First-principles data

A neutral missing Ir atom (v(Ir)) (site 3 of 4) in ZrTa₂Ir₉ in P4/mmm (24-atom cell, from the pure elements) was studied in r2SCAN, where its ΔEf equals 3.4 eV.
Within r2SCAN+D3(BJ), a neutral missing Ag atom (v(Ag)) in ScAgPtO₄ in Imma (28-atom cell, from the pure elements) is found to have a ΔEf of 1.3 eV.
Within r2SCAN, a neutral missing La atom (v(La)) in La₄AgGa in P4/mcc (24-atom cell, from the pure elements) is found to have a ΔEf of 1.6 eV.
Within LDA, a neutral missing Al atom (v(Al)) (site 4 of 4) in InGaAl₄As₆ in P3m1 (48-atom cell, from the pure elements) (remark: doubtful) is found to have a ΔEf of 3.6 eV.
A neutral missing Mo atom (v(Mo)) in KFeMo₂O₈ in P3̄ (36-atom cell, from the pure elements) was studied in r2SCAN+rVV10, where its ΔEf equals 11.4 eV.
A neutral Au antisite on the In site (Au(In)) (13-fold site) in Ni₆AuAg₃In₂ in P3m1 (36-atom cell, from the pure elements) was studied in BEEF-vdW (remark: doubtful: it includes the strain energy of another functional's geometry), where its ΔEf equals 0.2 eV.
Within r2SCAN, a neutral Sn antisite on the Hf site (Sn(Hf)) in Hf₂Fe₃Sn in P6₃/mmc (36-atom cell, from the pure elements) is found to have a ΔEf of 1.1 eV.
Within PBEsol, a neutral Si-on-Hf antisite in HfSiO4 in I41/amd (36-atom cell, from the pure elements) is found to have a ΔEf of 7.0 eV.
Within HSE06, a neutral Pd antisite on the Ge site (Pd(Ge)) (next to 2 Ge, 1 Mo and 5 Pd) in MoPd₂Ge₃ in Pmc2₁ (24-atom cell, from the pure elements) (remark: doubtful: it includes the strain energy of another functional's geometry) is found to have a ΔEf of 1.5 eV.
Within r2SCAN, a neutral missing N atom (v(N)) in Sc₄CN in P2/m (24-atom cell, from the pure elements) is found to have a ΔEf of 4.8 eV.
A neutral missing Sr atom (v(Sr)) in SrHgO₂ in R3̄m (28-atom cell, from the pure elements) was studied in PBEsol, where its ΔEf equals 9.4 eV.
A neutral P antisite on the S site (P(S)) in La₃P₂S in P3̄m1 (54-atom cell, from the pure elements) was studied in PET-OMAD-S (machine-learned potential), where its ΔEf equals 1.4 eV.
A neutral Ba self-interstitial (Baᵢ) in BaSrGeO₄ in P2₁/m (28-atom cell, from the pure elements) was studied in HSE06, where its ΔEf equals 1.2 eV.
A neutral missing Pd atom (v(Pd)) in MnPd₃ in P6₃/mmc (24-atom cell, Mn-rich) was studied in MACE-MPA-0 (machine-learned potential), where its ΔEf equals 1.1 eV.
A neutral Te vacancy (next to 5 Ag and 1 Sb) in Ag3SbTe4 in C2/m (24-atom cell, from the pure elements) was studied in OFR2 (remark: doubtful: it includes the strain energy of another functional's geometry), where its ΔEf equals 1.1 eV.
Within BEEF-vdW, a neutral Si vacancy in LaZnSi in I41md (30-atom cell, from the pure elements) (remark: doubtful: it includes the strain energy of another functional's geometry) is found to have a ΔEf of 2.0 eV.
Within r2SCAN+SOC, a neutral Zn antisite on the Si site (Zn(Si)) (site 2 of 3) in Ru₆ZnSi₅ in C2/m (24-atom cell, from the pure elements) (remark: doubtful: it includes the strain energy of another functional's geometry) is found to have a ΔEf of 1.1 eV.
Within r2SCAN, a neutral Ga antisite on the Al site (Ga(Al)) (next to 3 N and 1 P) in Ga₅Al₃N₄P₄ in R3m (48-atom cell, from the pure elements) is found to have a ΔEf of 1.2 eV.
Within MACE-MPA-0+D3(BJ) (machine-learned potential), a neutral missing Se atom (v(Se)) in HfZr₂S₄Se₂ in P3̄m1 (63-atom cell, from the pure elements) is found to have a ΔEf of 2.1 eV.
A neutral missing O atom (v(O)) (4-fold site) in In₆ReO₁₂ in R3̄ (38-atom cell, from the pure elements) was studied in r2SCAN, where its ΔEf equals 3.6 eV.
Within r2SCAN, a neutral missing N atom (v(N)) in ZnPbTi₄N₂ in P6̄m2 (32-atom cell, from the pure elements) (remark: doubtful: it includes the strain energy of another functional's geometry) is found to have a ΔEf of 4.6 eV.
A neutral missing Ti atom (v(Ti)) (site 2 of 2) in Ti₄AgAl₅ in P4/mmm (40-atom cell, from the pure elements) was studied in LDA (remark: doubtful: it includes the strain energy of another functional's geometry), where its ΔEf equals 2.0 eV.
Within r2SCAN, a neutral missing K atom (v(K)) (12-fold site) in potassium iodate in R3 (40-atom cell, from the pure elements) is found to have a ΔEf of 5.1 eV.
Within HSE06, a neutral O interstitial (Oᵢ) in molybdenum hemicarbide in Pnnm (24-atom cell, Mo-rich) (remark: doubtful: it includes the strain energy of another functional's geometry) is found to have a ΔEf of -0.2 eV.
A neutral Fe vacancy (13-fold site) in Fe6Al2B in P-62m (27-atom cell, from the pure elements) was studied in r2SCAN, where its ΔEf equals 1.6 eV.
Within PBEsol, a neutral missing Cu atom (v(Cu)) in K₃Cu₃P₂ in R3̄m (32-atom cell, from the pure elements) is found to have a ΔEf of 1.2 eV.
Within PBEsol, a neutral K-on-Rb antisite in Rb2KAg3Sb2 in R-3m (32-atom cell, from the pure elements) is found to have a ΔEf of -0.1 eV.
Within PET-MAD-S 1.6 (machine-learned potential), a neutral In-on-Ag antisite (6-fold site) in Sr3Ag8In3 in C2/m (28-atom cell, from the pure elements) is found to have a ΔEf of -0.3 eV.
A neutral Li antisite on the Co site (Li(Co)) in Na₂LiCoH₆ in P3̄m1 (60-atom cell, from the pure elements) was studied in r2SCAN+rVV10, where its ΔEf equals 5.1 eV.
Within LDA, a neutral missing Cr atom (Va(Cr)) (next to 8 V) in V₃Cr₅ in P4/mmm (32-atom cell, Cr-rich) (remark: doubtful: it includes the strain energy of another functional's geometry) is found to have a ΔEf of 3.2 eV.
Within SevenNet-l3i5 (machine-learned potential), a neutral Pd self-interstitial (Pdᵢ) in Rb₂PdF₃Cl in Amm2 (28-atom cell, from the pure elements) is found to have a ΔEf of 1.4 eV.
A neutral Li interstitial (Liᵢ) in Ni₂PbPtO₆ in R3 (40-atom cell, from the pure elements) was studied in PBEsol, where its ΔEf equals -2.0 eV.